Calculations on Ti at the Σ3 (111)[1-10] symmetric tilt grain boundary in bcc W (substituting for W, 5.75 solute atoms per nm²) with r2SCAN meta-GGA (remark: the solute's site lies off the boundary plane) yield a shortest Ti-W distance of 2.87 Å, a Bader charge of the Ti solute of 1.37 e and an expansion normal to the boundary, relative to the clean one of 0.00 Å.